Relaxed structures from a DFT study of Cu on Ga's site at the As core of the Frank partial of vacancy type in GaAs (F-43m)

They can include metastable forms and reference structures, such as a clean host or a free molecule. Learned potentials proposed many of the starting structures, and made any amorphous part.

The defect in the dipole's cell (As308CuGa307, charge +2, net moment 0.1 μB), relaxed in r2SCAN:
616
Lattice="21.3215 -21.2769 -1.8854 20.0624 21.2769 1.9412 0 0 16.0337" pbc="T T T"
Ga 26.299 -11.054 0.026
As 26.293 -8.593 0.031
Ga 28.539 -7.633 0.001
As 33.083 -7.451 0.021
Ga 35.281 -6.244 0.045
As 28.524 -5.218 0.022
Ga 24.008 -4.541 0.042
As 7.895 -4.182 0.047
Ga 30.559 -3.88 0.032
Ga 10.259 -3.659 -0.019
As 35.284 -3.721 0.048
Ga 3.345 -2.961 0.037
As 24.096 -2.106 0.04
Ga 29.539 -1.697 0.049
Ga 26.362 -1.227 0.021
As 19.104 -18.332 0.097
Ga 21.49 -17.572 0.101
As 21.584 -15.11 0.076
Ga 23.945 -14.34 0.061
Ga 16.946 -14.089 0.082
As 23.975 -11.875 0.051
As 17 -11.621 0.076
Ga 19.347 -10.938 0.07
Ga 12.432 -10.4 0.084
As 19.376 -8.487 0.069
As 12.444 -7.943 0.099
Ga 21.7 -7.747 0.056
Ga 14.81 -7.378 0.071
Ga 7.858 -6.65 0.052
As 21.706 -5.301 0.058
As 14.84 -4.94 0.077
Ga 17.189 -4.321 0.077
Ga 37.642 -2.837 0.057
As 17.244 -1.899 0.099
Ga 19.561 -1.161 0.075
Ga 12.616 -0.71 0.109
As 3.483 -0.478 0.051
As 37.709 -0.343 0.054
Ga 10.907 3.429 0.488
As 12.653 1.645 0.921
Cu 9.466 7.415 1.662
As 9.671 9.836 1.825
Ga 29.747 -10.709 1.918
As 7.455 6.104 1.927
As 14.072 7.713 1.874
As 16.311 11.049 1.939
Ga 11.675 11.333 1.885
Ga 27.49 -14.343 1.968
As 27.509 -11.829 2.01
As 29.786 -8.214 1.996
Ga 25.151 -7.77 2.035
Ga 31.894 -6.789 2.021
As 25.15 -5.318 2.041
Ga 27.41 -4.396 2.019
As 31.894 -4.272 2.033
As 4.487 -3.843 2.043
Ga 34.06 -2.92 2.045
As 27.722 -1.964 2.026
Ga 22.993 -1.243 2.05
As 34.065 -0.296 2.044
Ga 4.778 0.298 2.039
Ga 31.873 0.998 2.034
As 22.986 1.184 2.049
Ga 25.297 1.954 2.033
As 4.951 2.787 2.021
As 32.156 3.481 2.026
Ga 7.334 3.597 2.041
Ga 34.541 4.04 2.029
As 25.302 4.362 2.023
As 18.532 4.544 2.049
Ga 27.649 4.93 2.022
Ga 20.829 5.317 2.027
As 34.653 6.527 2.018
As 27.729 7.363 2.007
As 20.855 7.753 1.993
Ga 30.108 7.867 2.012
Ga 23.171 8.486 1.997
Ga 16.332 8.611 1.953
As 30.127 10.324 2.005
As 23.191 10.927 1.983
Ga 25.531 11.604 1.992
Ga 18.62 11.882 1.959
As 25.557 14.049 1.984
As 18.638 14.335 1.953
Ga 20.978 15.111 1.968
As 21.038 17.569 1.964
As 22.675 -18.403 2.11
Ga 17.937 -17.478 2.1
As 25.127 -15.152 2.062
As 18.063 -14.999 2.086
Ga 20.425 -14.268 2.082
As 20.48 -11.804 2.072
As 13.549 -11.328 2.078
Ga 22.818 -11.042 2.055
Ga 15.899 -10.703 2.082
As 22.84 -8.583 2.055
As 15.92 -8.249 2.086
As 8.957 -7.565 2.064
Ga 18.268 -7.611 2.075
Ga 11.306 -6.967 2.075
As 18.291 -5.172 2.083
As 11.315 -4.479 2.086
Ga 20.607 -4.445 2.065
Ga 13.719 -4.109 2.084
Ga 6.872 -3.194 2.06
As 20.683 -2.007 2.07
As 13.695 -1.697 2.102
Ga 16.083 -1.067 2.084
As 7.13 -0.693 2.07
Ga 38.947 0.466 2.057
As 16.244 1.331 2.096
Ga 18.523 2.117 2.063
Ga 13.953 5.336 2.157
As 11.516 4.843 2.586
As 12.7 1.587 3.406
As 10.761 7.032 3.581
Ga 12.882 8.316 3.871
As 12.899 10.742 3.907
Ga 15.139 11.796 3.943
As 15.152 14.269 3.939
Ga 26.298 -11.055 4.012
As 26.293 -8.593 4.033
Ga 28.53 -7.611 3.993
As 33.075 -7.451 4.032
As 28.512 -5.204 4.018
Ga 24.013 -4.543 4.048
Ga 30.555 -3.879 4.029
As 35.28 -3.721 4.048
Ga 3.343 -2.962 4.041
Ga 29.539 -1.696 4.027
Ga 26.366 -1.23 4.045
As 3.483 -0.48 4.021
Ga 1.15 0.402 4.007
As 30.533 0.5 4.044
Ga 35.358 0.527 4.04
As 26.397 1.151 4.047
Ga 15.046 2.158 4.024
As 35.617 3.058 4.037
Ga 3.741 3.652 4
As 28.736 4.12 4.046
As 21.913 4.46 4.038
Ga 31.125 4.484 4.043
Ga 24.225 5.195 4.043
As 31.214 6.942 4.022
Ga 33.578 7.488 4.025
As 24.28 7.625 4.001
As 17.439 7.803 3.974
Ga 26.62 8.279 3.99
Ga 19.742 8.602 3.993
As 26.646 10.712 3.99
As 19.751 11.046 3.971
Ga 29.02 11.251 4.006
Ga 22.08 11.802 3.983
As 22.115 14.256 3.975
Ga 24.468 14.963 3.99
Ga 17.47 15.144 3.955
As 17.502 17.611 3.951
Ga 19.869 18.407 3.963
As 19.963 20.883 3.957
As 19.107 -18.332 4.108
Ga 21.493 -17.573 4.114
As 21.585 -15.11 4.088
Ga 23.943 -14.34 4.068
Ga 16.946 -14.094 4.089
As 23.975 -11.876 4.055
As 17.001 -11.626 4.084
Ga 19.348 -10.939 4.077
Ga 12.44 -10.385 4.068
As 19.378 -8.487 4.078
As 12.448 -7.928 4.056
Ga 21.703 -7.749 4.062
Ga 14.81 -7.351 4.096
Ga 7.859 -6.64 4.072
Ga 35.276 -6.244 4.05
As 21.71 -5.302 4.068
As 14.83 -4.905 4.114
Ga 17.184 -4.307 4.086
As 7.895 -4.168 4.084
Ga 37.639 -2.836 4.065
As 24.099 -2.109 4.055
As 17.234 -1.883 4.079
Ga 19.554 -1.152 4.062
Ga 12.671 -0.749 4.137
As 37.707 -0.342 4.059
As 19.547 1.279 4.097
Ga 21.855 2.027 4.051
As 8.521 2.614 4.071
As 15.158 4.545 4.09
Ga 17.431 5.376 4.05
Ga 10.258 -3.636 4.19
Ga 8.227 0.111 4.171
Ga 10.959 3.186 4.307
As 10.333 -1.208 4.827
Ga 28.612 1.83 4.803
Ga 9.532 7.354 5.745
As 9.598 9.897 5.822
Ga 29.7 -10.638 5.932
As 7.338 6.154 5.894
As 13.977 7.531 5.909
Ga 11.688 11.33 5.907
Ga 27.484 -14.302 6.038
As 27.489 -11.797 6.027
As 29.774 -8.168 5.992
Ga 25.155 -7.77 6.04
Ga 31.891 -6.758 6.023
Ga 27.415 -4.393 6.028
As 31.888 -4.248 6.039
As 27.746 -1.962 6.037
Ga 4.652 0.344 6.044
Ga 31.932 0.879 6.045
Ga 25.219 1.912 6.04
As 4.939 2.826 6.012
As 32.154 3.418 6.035
Ga 7.349 3.618 6.037
Ga 34.528 4.03 6.04
As 25.341 4.342 6.032
Ga 27.673 5.065 6.028
Ga 20.813 5.307 6.043
As 34.652 6.519 6.032
As 27.717 7.462 6.013
As 20.864 7.747 5.991
Ga 30.113 7.888 6.019
Ga 16.246 8.533 5.963
Ga 23.179 8.489 6
As 30.136 10.342 6.014
As 23.194 10.929 5.989
As 16.283 10.993 5.953
Ga 25.539 11.589 6
Ga 18.597 11.854 5.971
As 25.562 14.042 5.997
As 18.626 14.315 5.963
Ga 20.969 15.101 5.976
As 21.035 17.562 5.969
As 22.69 -18.396 6.125
Ga 17.938 -17.477 6.109
As 25.133 -15.14 6.079
As 18.063 -14.997 6.096
Ga 20.424 -14.267 6.09
As 20.483 -11.803 6.08
As 13.54 -11.306 6.085
Ga 22.82 -11.04 6.061
Ga 15.899 -10.71 6.088
As 22.844 -8.581 6.064
As 15.92 -8.259 6.091
As 8.976 -7.568 6.072
Ga 18.267 -7.61 6.083
Ga 11.358 -7.082 6.086
As 25.155 -5.317 6.051
As 18.285 -5.171 6.09
As 11.404 -4.649 6.097
Ga 20.602 -4.448 6.073
Ga 13.728 -3.967 6.115
As 4.463 -3.846 6.053
Ga 6.827 -3.164 6.08
Ga 34.073 -2.93 6.052
As 20.651 -2.012 6.077
Ga 22.969 -1.254 6.059
Ga 16.187 -1.004 6.096
As 6.91 -0.632 6.106
As 34.126 -0.322 6.052
Ga 38.956 0.465 6.066
As 22.934 1.174 6.055
As 16.032 1.402 6.144
Ga 18.377 2.133 6.085
As 18.506 4.556 6.071
Ga 13.905 5.086 6.101
As 13.83 -1.505 6.157
As 12.108 3.422 6.434
Ga 28.612 1.835 7.276
As 10.37 -1.165 7.357
As 10.706 6.881 7.797
Ga 12.832 8.231 7.906
As 12.877 10.687 7.919
Ga 15.117 11.78 7.946
As 15.142 14.262 7.945
Ga 26.286 -11.042 8.039
As 26.292 -8.584 8.048
Ga 28.532 -7.608 8.01
As 33.07 -7.428 8.034
As 28.513 -5.203 8.035
Ga 30.555 -3.873 8.045
Ga 10.273 -3.603 7.997
Ga 26.371 -1.232 8.043
Ga 8.321 0.215 7.981
Ga 1.156 0.409 8.046
As 30.529 0.506 8.045
As 26.399 1.151 8.034
As 35.619 3.056 8.044
Ga 3.763 3.662 8.017
As 28.735 4.129 8.016
As 21.916 4.46 8.046
Ga 31.126 4.486 8.023
Ga 24.226 5.196 8.018
As 31.215 6.945 8.023
Ga 33.576 7.503 8.03
As 24.28 7.626 8.009
As 17.454 7.803 7.965
Ga 26.62 8.278 8.033
Ga 19.754 8.602 7.981
As 26.645 10.711 8.015
As 19.756 11.046 7.976
Ga 29.017 11.251 8.017
Ga 22.083 11.802 7.989
As 22.113 14.255 7.983
Ga 24.462 14.962 7.994
Ga 17.465 15.142 7.962
As 17.502 17.612 7.958
Ga 19.875 18.412 7.971
As 19.988 20.889 7.968
As 19.109 -18.33 8.116
Ga 21.496 -17.569 8.122
As 21.585 -15.107 8.097
Ga 23.942 -14.333 8.083
Ga 16.95 -14.088 8.099
As 23.97 -11.87 8.069
As 17.005 -11.62 8.094
Ga 19.353 -10.936 8.085
Ga 12.434 -10.394 8.101
As 19.381 -8.484 8.086
As 12.446 -7.935 8.114
Ga 21.706 -7.747 8.071
Ga 14.807 -7.353 8.088
Ga 7.868 -6.632 8.069
Ga 35.277 -6.237 8.06
As 21.712 -5.3 8.076
As 14.831 -4.909 8.097
Ga 24.017 -4.544 8.058
Ga 17.182 -4.3 8.094
As 7.913 -4.159 8.062
As 35.28 -3.716 8.064
Ga 3.351 -2.946 8.057
Ga 37.64 -2.835 8.073
As 24.102 -2.108 8.058
As 17.225 -1.877 8.119
Ga 29.542 -1.692 8.063
Ga 19.547 -1.154 8.093
As 3.494 -0.461 8.075
Ga 12.667 -0.517 8.134
As 37.709 -0.341 8.072
Ga 35.36 0.528 8.066
As 19.549 1.278 8.062
Ga 21.855 2.027 8.059
As 8.568 2.837 8.064
As 15.123 4.552 8.139
Ga 17.401 5.379 8.084
Ga 10.674 4.384 8.156
Ga 14.931 2.155 8.257
As 12.552 1.842 8.905
Ga 9.455 7.618 9.736
As 7.364 6.21 9.949
As 14.117 7.695 9.903
As 9.527 10.066 9.861
Ga 11.684 11.367 9.905
Ga 29.672 -10.607 10.002
As 29.768 -8.147 10.031
Ga 31.897 -6.757 10.043
Ga 27.419 -4.405 10.05
Ga 25.295 1.953 10.049
As 4.972 2.831 10.043
As 32.157 3.483 10.043
Ga 7.367 3.643 10.048
Ga 34.543 4.04 10.046
As 25.302 4.362 10.041
Ga 27.649 4.932 10.04
Ga 20.823 5.319 10.05
As 34.655 6.528 10.035
As 27.73 7.365 10.024
As 20.862 7.755 9.995
Ga 30.109 7.869 10.029
Ga 23.177 8.49 10.006
Ga 16.363 8.621 9.962
As 30.129 10.327 10.022
As 23.198 10.933 9.997
As 16.319 11.056 9.955
Ga 25.537 11.612 10.007
Ga 18.628 11.888 9.976
As 25.567 14.06 10
As 18.642 14.341 9.97
Ga 20.983 15.118 9.985
As 21.044 17.577 9.981
As 22.689 -18.396 10.132
Ga 17.938 -17.478 10.117
As 25.127 -15.141 10.092
As 18.065 -14.998 10.105
Ga 20.427 -14.267 10.102
Ga 27.47 -14.293 10.064
As 20.482 -11.803 10.092
As 27.476 -11.789 10.054
As 13.55 -11.327 10.093
Ga 22.82 -11.04 10.078
Ga 15.9 -10.699 10.095
As 22.844 -8.582 10.077
As 15.92 -8.244 10.097
Ga 25.155 -7.769 10.058
As 8.962 -7.561 10.078
Ga 18.268 -7.605 10.09
Ga 11.31 -6.954 10.088
As 25.155 -5.318 10.066
As 18.289 -5.165 10.095
As 11.32 -4.464 10.096
Ga 20.607 -4.442 10.081
As 31.89 -4.253 10.051
Ga 13.716 -4.05 10.105
As 4.506 -3.823 10.058
Ga 6.892 -3.157 10.065
Ga 34.059 -2.913 10.062
As 20.679 -2.004 10.083
As 27.73 -1.969 10.056
As 13.668 -1.635 10.126
Ga 22.991 -1.243 10.066
Ga 16.062 -1.043 10.117
As 7.174 -0.636 10.063
As 34.066 -0.292 10.06
Ga 4.81 0.329 10.053
Ga 38.949 0.469 10.074
Ga 31.873 1 10.052
As 22.982 1.185 10.062
As 16.226 1.351 10.135
Ga 18.504 2.118 10.088
As 18.524 4.547 10.077
Ga 13.994 5.312 10.149
As 11.563 4.837 10.544
As 12.689 1.613 11.592
As 10.861 6.989 11.601
Ga 12.934 8.344 11.876
As 12.899 10.765 11.916
Ga 28.529 -7.619 12.041
As 33.074 -7.437 12.046
Ga 29.543 -1.697 12.049
As 3.497 -0.463 12.028
Ga 1.158 0.409 12.022
Ga 3.762 3.66 12.035
As 31.214 6.942 12.039
Ga 33.579 7.489 12.041
As 24.278 7.628 12.016
As 17.475 7.81 11.98
Ga 26.619 8.282 12.006
Ga 19.77 8.607 11.999
As 26.648 10.716 12.006
As 19.765 11.054 11.985
Ga 29.022 11.255 12.022
Ga 15.146 11.811 11.954
Ga 22.091 11.811 11.997
As 15.153 14.281 11.952
As 22.128 14.267 11.991
Ga 24.48 14.979 12.005
Ga 17.474 15.152 11.97
As 17.504 17.618 11.966
Ga 19.873 18.414 11.979
As 19.966 20.89 11.974
As 19.107 -18.332 12.125
Ga 21.494 -17.574 12.132
As 21.587 -15.111 12.11
Ga 23.946 -14.34 12.102
Ga 16.945 -14.093 12.105
As 23.97 -11.876 12.088
As 17 -11.625 12.098
Ga 26.288 -11.05 12.068
Ga 19.347 -10.938 12.095
Ga 12.44 -10.386 12.082
As 26.29 -8.59 12.07
As 19.378 -8.487 12.092
As 12.448 -7.93 12.067
Ga 21.702 -7.748 12.081
Ga 14.809 -7.351 12.106
Ga 7.858 -6.642 12.082
Ga 35.279 -6.237 12.068
As 21.709 -5.302 12.083
As 28.522 -5.209 12.071
As 14.829 -4.906 12.116
Ga 24.012 -4.542 12.069
Ga 17.183 -4.307 12.102
As 7.894 -4.17 12.088
Ga 30.561 -3.876 12.06
As 35.281 -3.716 12.064
Ga 3.353 -2.948 12.053
Ga 37.64 -2.833 12.081
As 24.098 -2.108 12.072
As 17.23 -1.884 12.096
Ga 19.55 -1.153 12.08
Ga 26.365 -1.233 12.067
As 37.708 -0.339 12.075
As 30.534 0.5 12.061
Ga 35.359 0.529 12.057
As 26.398 1.149 12.062
As 19.552 1.279 12.111
Ga 21.858 2.029 12.068
Ga 15.025 2.152 12.08
As 8.556 2.637 12.093
As 35.618 3.059 12.054
As 28.737 4.121 12.063
As 15.131 4.544 12.137
As 21.913 4.462 12.057
Ga 31.126 4.484 12.06
Ga 24.225 5.199 12.06
Ga 17.416 5.382 12.077
Ga 10.258 -3.652 12.201
Ga 12.663 -0.721 12.204
Ga 8.253 0.116 12.191
Ga 10.971 3.307 12.349
Ga 28.613 1.83 12.819
As 10.33 -1.234 12.856
Ga 9.59 7.382 13.729
As 9.601 9.916 13.816
As 7.39 6.154 13.926
As 14.112 7.671 13.898
Ga 11.689 11.351 13.919
Ga 29.741 -10.742 13.978
As 29.796 -8.231 14.041
As 4.973 2.824 14.046
As 25.343 4.344 14.046
Ga 27.675 5.066 14.045
As 34.651 6.519 14.048
As 27.714 7.462 14.031
As 20.866 7.749 14.012
Ga 30.111 7.888 14.036
Ga 23.18 8.49 14.019
Ga 16.354 8.607 13.974
As 30.135 10.342 14.029
As 23.195 10.93 14.006
As 16.32 11.047 13.963
Ga 25.539 11.588 14.016
Ga 18.627 11.885 13.984
As 25.562 14.041 14.012
As 18.642 14.339 13.977
Ga 20.983 15.116 13.99
As 21.046 17.576 13.984
As 22.689 -18.403 14.139
Ga 17.935 -17.478 14.125
As 25.153 -15.152 14.101
As 18.06 -14.997 14.112
Ga 20.421 -14.267 14.108
Ga 27.536 -14.35 14.098
As 20.478 -11.803 14.099
As 27.504 -11.836 14.061
As 13.537 -11.307 14.1
Ga 22.814 -11.039 14.089
Ga 15.896 -10.714 14.102
As 22.839 -8.58 14.084
As 15.919 -8.265 14.1
Ga 25.149 -7.765 14.071
As 8.971 -7.574 14.086
Ga 18.265 -7.616 14.098
Ga 11.356 -7.098 14.1
Ga 31.896 -6.777 14.053
As 25.151 -5.314 14.073
As 18.285 -5.179 14.101
As 11.404 -4.669 14.107
Ga 20.601 -4.451 14.087
Ga 27.412 -4.394 14.064
As 31.895 -4.261 14.065
Ga 13.736 -4.008 14.129
As 4.457 -3.855 14.065
Ga 6.82 -3.189 14.085
Ga 34.076 -2.933 14.072
As 20.654 -2.015 14.089
As 27.743 -1.965 14.063
Ga 22.968 -1.253 14.073
Ga 16.192 -1.023 14.125
As 6.896 -0.664 14.094
As 34.127 -0.324 14.069
Ga 4.652 0.341 14.063
Ga 38.957 0.465 14.082
Ga 31.933 0.878 14.062
As 22.939 1.174 14.069
Ga 25.222 1.915 14.055
Ga 18.402 2.131 14.105
As 32.154 3.418 14.052
Ga 7.403 3.608 14.061
Ga 34.527 4.03 14.057
As 18.502 4.556 14.091
Ga 13.992 5.278 14.146
Ga 20.812 5.311 14.06
As 13.838 -1.554 14.175
As 16.062 1.386 14.159
As 11.607 4.662 14.523
Ga 28.613 1.833 15.293
As 10.316 -1.228 15.379
As 10.83 6.817 15.708
Ga 12.86 8.27 15.85
As 12.893 10.715 15.921
Ga 8.238 0.114 16.017
Ga 3.764 3.651 16.039
As 28.736 4.126 16.032
Ga 31.126 4.485 16.04
Ga 24.229 5.197 16.033
As 31.213 6.944 16.039
Ga 33.573 7.503 16.046
As 24.276 7.626 16.029
As 17.462 7.808 15.998
Ga 19.76 8.601 16.01
As 26.642 10.708 16.032
As 19.757 11.046 15.994
Ga 29.014 11.247 16.033
Ga 15.131 11.793 15.957
Ga 22.082 11.8 16.008
As 15.15 14.271 15.96
As 22.111 14.253 15.999
Ga 24.458 14.954 16.009
Ga 17.472 15.148 15.978
As 17.506 17.616 15.974
Ga 19.878 18.414 15.986
As 19.99 20.891 15.98
Ga 1.151 0.403 16.061
As 30.531 0.5 16.06
Ga 35.36 0.525 16.082
As 26.397 1.154 16.05
As 19.567 1.27 16.078
Ga 21.868 2.026 16.077
As 8.537 2.641 16.118
As 35.617 3.055 16.061
As 21.92 4.459 16.059
Ga 17.398 5.38 16.099
Ga 26.617 8.276 16.052
Ga 15.008 2.179 16.241
As 15.093 4.571 16.175
